Simulation summary

Calculations on oxygen on Ag(111) at +6.5% strain with HSE06 (free layers: 2, k points: 12, layers: 4) yield an O adsorption energy at 1/4 ML coverage of -0.23 eV and an adsorption-induced work-function shift ΔΦ at θ = 1/4 ML of 1.18 eV.